At the an optimally tuned hybrid (PBE-based) level, cotunnite-type calcium fluoride shows a computed E<sub>g</sub>^dir − E<sub>g</sub> (optimally tuned hybrid) of 0.00 eV, a tuned short-range Fock exchange fraction α of 43.9 % and a Wannier spread Ω of the orbital used for tuning of 0.64 Å². According to an optimally tuned hybrid (PBE-based, with a spin-orbit correction), ilmenite lithium niobate has a computed E<sub>g</sub>^dir − E<sub>g</sub> (optimally tuned hybrid) of 0.00 eV. At the an optimally tuned hybrid (PBE-based, with a spin-orbit correction) level, CsSO2F in P21/m shows a computed E<sub>g</sub>^dir − E<sub>g</sub> (optimally tuned hybrid) of 0.00 eV. According to an optimally tuned hybrid (PBE-based), Mg4TiN4 in P-1 has a computed E<sub>g</sub>^dir − E<sub>g</sub> (optimally tuned hybrid) of 0.12 eV, a tuned short-range Fock exchange fraction α of 17.6 % and a Wannier spread Ω of the orbital used for tuning of 1.70 Å².